Calculated properties

cleavage of the Si–C bond in SiF3-CH2CH2SiH3 (model cluster for SiC or SiCO) by aqueous OH⁻, explicit solvation by 3 further H2O, 1 mol dm⁻³ etchant, by an associative mechanism
functional: DLPNO-CCSD(T)/CBS//B3LYP-D4 plus ωB97M-V/SMD solvation
remark: this method missed its lab check; no saddle was found, so a constrained structure stands in for it
Gibbs energy of the first transition state relative to the separated reactants (Si-O forms and H transfer, 25 °C): 37.9 kJ/mol

gas-phase insertion TS for NiCl2 + SiCl2 → Ni(SiCl3)Cl, along the singlet reaction coordinate
functional: ωB97X-D3(BJ)
remark: spin-contaminated
magnitude of the imaginary frequency: 357 cm-1
Ni-Cl distance (additional bond between the two reactants): 2.32 Å
Ni-Cl Mayer bond order (additional bond between the two reactants): 0.53
total Hirshfeld charge on the first reactant's atoms: -0.04 e
magnitude of the net spin population on the first reactant's atoms: 0.09

GaN, vacancy-P pair (V_N–P_N), charge -1, Cs symmetry, local vibrational mode: the highest of 3, mainly a stretch of Ga-P, in a phonon gap
functional: HSE06 at r²SCAN's lattice
remark: its lab check passed, but had no case like this
harmonic wavenumber: 453 cm-1

MgO, B-B pair (B_Mg–B_Mg), charge +1, spin 1/2, about C2 symmetry, nucleus: O with 1 B at 1.49 Å and 5 Mg at 2.10 to 2.41 Å, 1.49 Å from the atom with the most spin, mean of 2 alike
functional: r²SCAN on HSE06 geometries
remark: this charge is never the stable one; in a test radical the isotropic part was over 25% off the all-electron value
isotropic ¹⁷O hyperfine coupling a: -29.0 MHz
axial ¹⁷O hyperfine coupling b (A∥ = a + 2b): -10.8 MHz

monoclinic (P21/c) Hf0.5Zr0.5O2 with Y on 6.25% of the cation sites and W on 3.12% of the cation sites, stress-free, one quasi-random Zr15Hf14Y2WO64 cell
functional: r²SCAN+rVV10
remark: not checked against measurements
shortest edge of the pseudocubic cell: 5.122 Å
middle edge of the pseudocubic cell: 5.219 Å
longest edge of the pseudocubic cell: 5.283 Å

substitutional Ti at the W site in a freestanding 2H-WS2 monolayer under a tensile biaxial strain of 2%
functional: rev-vdW-DF2
remark: such values missed their lab check
transition level above valence band (-1/-2): 1.66 eV
transition level below conduction band (-1/-2): -0.21 eV
transition level relative to the vacuum level (-1/-2): -4.21 eV

a-InGaZnO4 obtained at a quenching rate of 3 K ps⁻¹, O atom (bonded to 1 Ga and 2 Zn at 1.90 to 1.96 Å), no defects, quench #6
functional: LAK on r²SCAN geometries
remark: such values missed their lab check; a learned potential made the glass
quadrupole coupling C_Q of ¹⁷O: 4.54 MHz

gas-phase dissociative electron attachment e⁻ + GeH3(NEt2) → GeH2(NEt2)⁻ + H
functional: CCSD(T)//ωB97X-D3(BJ)
remark: not checked against measurements
thermochemical threshold energy at 0 K: 1.83 eV

Zr at the Σ27 (115) symmetric tilt grain boundary (tilt axis [1-10]) in fcc Cu, Cu substitutional site, 2.0 Å off the boundary plane, 1 solute/1.00 nm²
functional: r²SCAN
remark: this method missed its lab check
segregation energy from a substitutional site in bulk Cu (negative if bound): -0.28 eV

gaseous InH2(iPr), name: dihydrido(isopropyl)indium
functional: G0W0@ωB97X-D3(BJ)//ωB97X-D3(BJ)
binding energy of occupied level 1 (counted from the highest, with levels of like energy grouped): 9.0 eV

baddeleyite-type HfO2, vanadium on the Hf site, charge +2, spin 1/2, about C1 symmetry, nucleus: O with 1 V at 1.87 Å and 3 Hf at 2.29 to 2.78 Å, 2.44 Å from the atom with the most spin
functional: HSE
remark: a lower, rearranged state exists
principal ¹⁷O hyperfine value (smallest in size): -4.22 MHz
principal ¹⁷O hyperfine value (middle in size): -5.02 MHz
principal ¹⁷O hyperfine value (largest in size): -54.0 MHz
core-polarization part of the isotropic ¹⁷O hyperfine coupling: 14.6 MHz

isolated Co adatom at the B-type step (triangular microfacet) on Ir(111)
functional: transition-state theory on RPBE with r²SCAN+rVV10's prefactor
remark: the same calculation in r2SCAN+rVV10 missed its lab check on barriers
rate per path of hopping along the step's foot (25 °C): 140000 s⁻¹
rate per path of hopping along the step's foot (100 °C): 4e+06 s⁻¹
rate per path of hopping along the step's foot (250 °C): 1.8e+08 s⁻¹
rate per path of hopping along the step's foot (400 °C): 1.5e+09 s⁻¹

amorphous In-Zn oxide (In:Zn = 1:2), Zn atom (bonded to 4 O; 2.76 Å from the defect) at an O vacancy holding one H (charge +1; as H on metal; the missing O was bonded to 1 In and 3 Zn; nearest metals Zn at 1.7 Å, Zn at 2.0 Å, Zn at 2.3 Å, In at 2.8 Å and In at 3.1 Å)
functional: r²SCAN
remark: not checked against measurements; a learned potential made the glass; includes a lasting rearrangement of the glass; without the cell's charged background, about 0.2 eV higher per unit of positive charge; with the core hole its sign may differ
initial-state Zn 1s binding-energy shift (relative to its element's mean in the defect-free film): -0.16 eV
initial-state Zn 1s binding-energy shift (relative to the same atom without the defect): -0.01 eV

interfacial diffusion of Nb at the Mo(110)/TiN(111) coincidence interface with Ti-terminated TiN, coincidence-site match of 14:13 surface cells, θ = 0.8°, TiN strain 0.2%, -2.7%
functional: RPBE
remark: the same calculation in r2SCAN missed its lab check; an idealized interface
migration barrier of the pair of substitutional Nb and a vacancy on Mo sites (along [-111]): 1.30 eV
migration barrier of the pair of substitutional Nb and a vacancy on Mo sites (along [1-12]): 1.30 eV

isolated Rh adatom at the B-type step (triangular microfacet) on Pt(111)
functional: r²SCAN+rVV10
remark: this method missed its lab check on barriers; functionals disagree on its spin; the slab's magnetism may be an artefact
hopping barrier on the upper terrace: 0.199 eV
hopping barrier along the step's foot: 0.480 eV
barrier for descending the step by a hop, from its upper edge: 0.631 eV
Ehrlich-Schwoebel barrier by a hop (descent saddle less terrace saddle): 0.332 eV
barrier for descending the step by exchange, from its upper edge: 0.488 eV
Ehrlich-Schwoebel barrier by exchange (descent saddle less terrace saddle): 0.190 eV

zero-bias MIM junction of FE ZrO2(001) (Pca2_1) with W(110) on both sides, 8 cation planes thick, bcc W strained to fit the film, abrupt single-domain model, polarization counted from cubic fluorite, with 1/2 O added for each outermost cation at its top interface, polarized away from the top interface
functional: RPBE on r²SCAN+rVV10 geometries
remark: the same calculation in HSE06 missed its lab check
electron barrier (interface that the polarization points away from): 1.30 eV
electron barrier (interface that the polarization points toward): 1.70 eV
hole barrier (interface that the polarization points away from): 2.64 eV
hole barrier (interface that the polarization points toward): 2.25 eV

an extra C atom in amorphous Ru70Ta30, in one cell, at the highest saddle of the easiest endless path, with nearby atoms Ru 1.97, Ru 2.05, Ru 2.08, Ta 2.13, Ru 2.15, Ru 2.36 Å away, without zero-point energy
functional: r²SCAN
remark: not checked against measurements; for H in metallic glasses such barriers are mostly above the measured ones; a learned potential made the glass
activation energy of permeation (per atom, from diamond): 1.22 eV
activation energy of diffusion: 1.13 eV

scission of Si3H8* into SiH3SiH2* and SiH3* on Si-terminated WSi2 (112) in its tetragonal form, precovered with 4.8 CH3 per nm², slab cell with a surface area of 1.24 nm²
functional: harmonic transition-state theory on r²SCAN+rVV10//rev-vdW-DF2
remark: the same calculation in rev-vdW-DF2 missed its lab check on clean surfaces' barriers; the layer rearranges into a higher form than its reference, and a lower one may exist; the barrier may be too high, as the path starts above the reactants' lowest state; DFT didn't follow the whole path
log10 of the backward rate constant in s⁻¹ (300 °C, per site at unit coverages): 1.6

thermal ALD of Ru on Ru(0001) from Ru(hfac)2(CO)2, then O3, doses: 10 Pa for 2 s then 100 Pa for 10 s, with 5 s purges, hfac: hexafluoroacetylacetonate
functional: a mean-field microkinetic model on optB88-vdW//rev-vdW-DF2 (worse than guessing on published processes)
remark: this model missed its lab check; the model has no sink for the precursor's carbon, so any that stays limits growth; no growth of Ru, with solid RuO2 favoured; that may be false, as this functional puts deposition too far uphill
net Ru growth per cycle (100 °C): 0.00 atoms/nm²
net Ru growth per cycle (200 °C): 0.00 atoms/nm²
net Ru growth per cycle (300 °C): 0.00 atoms/nm²
net Ru growth per cycle (400 °C): 0.00 atoms/nm²

individual H atom on the (100) surface of Au
functional: GGA-PBEsol
remark: the same calculation in r2SCAN+rVV10 missed its lab check on barriers
hopping diffusion barrier in the easiest direction: 0.206 eV

bare rutile SnO2(110), etch step *SnBr + HBr(g) → *SnBr-Br + H (on 1 O) (HBr splitting its H-Br bond; once the site has reacted with 1 HBr), 1.29 nm² cell
functional: HSE06-D3(BJ)//r²SCAN+rVV10
remark: not checked against measurements; sensitive to the slab's thickness
adsorption energy before reaction (negative if bound): -0.45 eV

silicon dangling bond with three carbon back bonds near the interface between SiO2 and the polar surfaces of 4H-SiC, 0.8 Å into the 4H-SiC from interface 1, the Si face, (0001), of 4H-SiC against SiO2, total charge 0, reaction: Si-F + H2O → Si-OH + HF
functional: r²SCAN + harmonic transition-state theory
remark: one path at one site in one model; only H's modes are counted, with one too many at the saddle; no tunnelling; not checked against measurements
kinetic isotope effect on the forward rate, hydrogen over deuterium (at 125 °C): 2.0
kinetic isotope effect on the forward rate, hydrogen over deuterium (at 400 °C): 1.5
kinetic isotope effect on the reverse rate, hydrogen over deuterium (at 125 °C): 1.5
kinetic isotope effect on the reverse rate, hydrogen over deuterium (at 400 °C): 1.3

SiO2(101) (α-cristobalite, single SiOH: 4.9 nm⁻²), C atom (bonded to 3 H and C; one of 3 alike) of intact adsorbed Y(EtCp)3, surface coverage 0.61 nm⁻²
functional: HSE06 ΔSCF on r²SCAN+rVV10 geometries
remark: not checked against measurements
core-level C 1s binding-energy shift (relative to C bonded to 3 H and C in gaseous Y(EtCp)3, a mean over 3 such atoms): -0.41 eV

amorphous In-Ga-Zn oxide (In:Ga:Zn = 10:1:1), Ga atom (neighbours O at 1.80, 1.82, 1.84 and 1.94 Å; nearest metal In at 3.01 Å; 2.23 Å from the defect) at an O vacancy (charge +2; the missing O was bonded to 3 In and 1 Ga; nearest metals Ga at 2.2 Å, In at 2.3 Å, In at 2.8 Å and Ga at 3.9 Å)
functional: LAK on r²SCAN geometries
remark: such values missed their lab check; a learned potential made the glass; includes a lasting rearrangement of the glass
quadrupole coupling C_Q of ⁷¹Ga: 26.0 MHz
field-gradient asymmetry η: 0.54

wurtzite AlN alloyed with Sr and Sn at 25% and 25% of the cation sites, respectively, zero pressure, one Al24Sr12Sn12N48 SQS, single-domain state
functional: HSE
remark: the same calculation in r2SCAN+rVV10 missed its lab check
piezoelectric constant d33: 9.5 pm/V
piezoelectric constant d31: -3.1 pm/V
piezoelectric constant d15: -2.5 pm/V
piezoelectric constant d33,f of a clamped film (along c): 7.14 pm/V

Ru_5 on β-Si3N4(10-10) (4.5 NH2 nm⁻² and 4.5 NH nm⁻²), before reaction with the surface
functional: rev-vdW-DF2
remark: the same calculation in r2SCAN+rVV10 missed its lab check; may include a change of the surface itself; an atom lies within the surface; rests on an intact structure that is metastable against reacting with the surface; the flat form isn't level
energy of the heaped or upright form less the flat-lying form: -1.62 eV

O vacancy with added N near the amorphous La2O3/amorphous HfO2 interface, in the amorphous HfO2, 0.5 Å away from interface 1
functional: r²SCAN
remark: one site in one model; a lower structure may be missing; not checked against measurements
binding energy (positive if bound) relative to a free N atom (Fermi level at mid-gap of amorphous La2O3): 5.14 eV

3C-SiC, Be on the Si site (Be_Si), total magnetization (μB): 1 for q = -1, 0 for q = -2
functional: HISS
remark: from an extrapolated curve; such barriers missed their lab check, and real ones can be far lower
classical capture barrier from the configuration-coordinate curves (hole capture at charge -2): 0.44 eV

clean W(110), S atom (bonded to H and C, and to 2 W of the surface) of intact adsorbed BuSH, surface coverage 0.88 nm⁻²
functional: r²SCAN ΔSCF on r²SCAN+rVV10 geometries
remark: its lab check passed, but had no case like this; at best metastable, as a reacted form is lower
core-level S 2p3/2 binding energy (from the Fermi level, calibrated to one measured line): 164.08 eV

rutile TiO2 (P4_2/mnm), Pd on the Ti site (Pd_Ti), total magnetization (μB): 1 for q = +1, 0 for q = 0
functional: DD-r²SCAN + one-dimensional multiphonon theory with HSE06 coupling
remark: the same atoms are lower as another defect; depends on the cell's size; the host also self-traps holes; from an extrapolated curve; such values missed their lab check badly, and real capture can be far faster
direct multiphonon capture cross-section at 300 K (hole capture at charge 0): 3.3e-15 cm²

O dangling bond (backed by one Al and one H) with F in place of the O near the interface of amorphous Al2O3 on monolayer WSe2, in the amorphous Al2O3, 0.8 Å away from interface 2
functional: HSE06+D3(BJ)
remark: one site in one model; its depth differs with its charge
net spin moment (charge state 0): 0.00 μB
length of the F atom's shortest bond, to Al (charge state 0): 1.847 Å
intrinsic atomic orbital (IAO) charge of the F atom (charge state 0): -0.50 e

hexagonal VSi2 (P6_222), interstitial Br (Br_i), kick-out configuration with Br on the Si site, in equilibrium with 1 bar Br2, provided no compound precipitates
functional: PBEsol on rescaled r²SCAN geometries
remark: not checked against measurements; the lowest interstitial has a host atom off its site, which may take a high barrier to reach; in the undisturbed crystal it would dissolve less, bind to vacancies much more strongly and perhaps move faster
log10 of the solubility in Br atoms per host atom (100 °C): -106.7
log10 of the solubility in Br atoms per host atom (400 °C): -61.2
log10 of the solubility in Br atoms per host atom (800 °C): -40.1